When the reaction [CH3O3S]* + Mo(CO)6 → [CH3O3S]Mo(CO)5* + CO at a full inhibitor layer of methanesulfonic acid (bound by MeSO3H + OH* → CH3SO3* + H2O; 3.4 per nm²), less one molecule per cell, on a-SiO2 with an OH site density of 4.1 sites/nm² (lateral cell area: 1.45 nm²) is calculated with r2SCAN+rVV10 (remark: one patch of a glass that a learned potential made; the slab has a lower form), the q_Bader of the reacting O atom at the transition state is -1.39 e, the q_Bader of the reacting Mo atom at the transition state is 1.43 e and the q_Bader of the reacting C atom at the transition state is 1.18 e.